Simulation summary

At the DFT (r2SCAN) level, Au₂Ag₇InSn₂ (Amm2) (remark: doubtful: it includes the strain energy of another functional's geometry) shows an E_mix (ref. Au₂Ag₇Sn₃ and Au₂Ag₇In₃, both Amm2) of 5.125 meV atom⁻¹.